Simulation summary

transition-state theory on r²SCAN+rVV10 (no better than guessing on published processes) gives the initial uptake of MoCl5 after the inhibitor 1,2,4-triazole (100 Pa; a full layer wherever it stays) on bare Mo(110) vs. amorphous Si3N4, NH2 and NH densities 4.3 and 4.3 nm⁻² (P_prec = 10 Pa) (remark: this method missed its lab check on sticking probabilities; first steps on ideal surfaces, not a film's selectivity; one patch of a glass that a learned potential made; the slab has a lower form; this approach missed its lab check on selectivity; uptake on Mo(110) may be too high; uptake on Si3N4 may be too high) a log10 of the uptake rate on Mo(110) over that on Si3N4 (250 °C) of 0.0, a log10 of the uptake rate on Mo(110) over that on Si3N4 (400 °C) of 0.1 and a log10 of the uptake rate on Mo(110) over that on Si3N4 (550 °C) of 0.5. r2SCAN gives Hf_Zr in monoclinic zirconia (space group P2_1/c) (charge state 0) a Bader charge of O (one atom 2.0 Å from the defect's centre) of -1.30 e, a Bader charge of O (one atom 2.1 Å from the defect's centre, the lower in value of 2 sorts there) of -1.36 e, a Bader charge of O (mean over 2 atoms 2.1 Å from the defect's centre, the higher in value of 2 sorts there) of -1.30 e, a Bader charge of O (mean over 3 atoms 2.2 Å from the defect's centre) of -1.36 e, a Bader charge of Zr (one atom 3.3 Å from the defect's centre) of 2.66 e and a Bader charge of Zr (mean over 2 atoms 3.4 Å from the defect's centre) of 2.66 e.